DFT results

| Formula | Space group | Method | Remark | top zone-centre optical mode [cm-1] |
|---|---|---|---|---|
| V2Al | I4/mmm | GGA-PBEsol | without LO-TO splitting | 353 |
| InAl$_4$P$_2$N$_3$ | R3m | PET-OMat-S (machine-learned potential) | without LO-TO splitting | 726 |